DFT results

[r2SCAN] cubic IrAl (space group Pm-3m, #221), lithium diffusion by exchange with a vacancy, substitutional on the Ir site, paired with V_Ir (remark: not checked against measurements; the ideal crystal is unstable in this method; an upper bound; activation energies built on it missed their lab check): migration barrier (in all three dimensions) = 4.86 eV, top of the highest hop in which the guest moves (above the lowest guest-vacancy pair) = 1.82 eV